Computed values

## diamond (carbon), S on a lattice site paired with a lattice vacancy, charge -1, spin 1/2, about D3d symmetry, nucleus: C with 4 C at 1.54 to 1.56 Å, 4.42 Å from the atom with the most spin, mean of 6 alike
PBEsol on HSE06 geometries results
isotropic ¹³C hyperfine coupling a: 6.76 MHz
axial ¹³C hyperfine coupling b (A∥ = a + 2b): 1.00 MHz
net spin on the atom (in its Voronoi cell): 0.008 electrons